{"compound": "rhombohedral Pb4Zn3Te7", "space_group": "R3m", "method": "PET-OMat-S (machine-learned potential)", "volume per atom [Å³/atom]": 32.9}
{"compound": "orthorhombic MnFeCoNi", "space_group": "Pmm2", "system": "with the lattice vectors of MnFePtNi", "method": "PBEsol", "mean nearest-neighbour (NN) spacing [Å]": 2.577, "average Co-site bond length (12 nearest neighbors) [Å]": 2.588}